## Mg5Y in P6/mmm
PBEsol results
formation energy: 0.02 eV per atom

## Ni3Sn2In in Cmcm
vdW-DF2 results
remark: doubtful: it includes the strain energy of another functional's geometry
formation energy: 0.11 eV per atom